DFT (PBEsol) gives MoPd4 (R-3m) (ε_biax = -0.75% in the (0001) plane) a lowest optical phonon frequency at Γ (imaginary shown as negative) of 57.11 cm-1. vdW-DF-cx gives AlN3PSb3 (P3m1) (keeping the In3AlN3P lattice) a near-Fermi-level density of states (DOS, window half-width ≈ 0.2 eV) of 0.346 states/eV per atom. r2SCAN meta-GGA predicts that B3GaInSb5 (Cm) has a heat of formation of 0.26 eV per atom. PBEsol+DMFT predicts that HfNb3P2 (I4mm) has a largest long-lived d-shell local moment in the paramagnetic state of 0.115 μB, a max. d-shell μ_inst of 1.728 μB and a quasiparticle mass enhancement of 1.079. vdW-DF-cx gives Ge2In2S7 (C2/m) a heat of formation of -0.33 eV per atom. r2SCAN meta-GGA predicts that ordered Mg0.5Zn0.5O (R3m) (at 10 GPa) has a unit-cell parameter a of 3.164 Å, a c of 15.37 Å, a ρ_calc of 4.549 g/cm^3, an average nearest-neighbor distance of 1.926 Å, a shortest O–neighbor distance in the first coordination shell of 1.920 Å and a longest O–X distance (X = first-shell neighbor) of 1.945 Å. r2SCAN+rVV10 predicts that ordered PtS1.25Te0.75 (P3m1) has a calculated energy gap of 0.00 eV. PBEsol+DMFT gives YTa2Ni2 (I4/mmm) a calculated energy gap of 0.00 eV.